First-principles data

r2SCAN gives CaAl2C2 (P-3m1) a direction-averaged hole mass mh (harmonic mean) of 0.476 m₀.